NaKTa2S4 (P-3m1, no. 164) by LDA → calculated E_gap 0.61 eV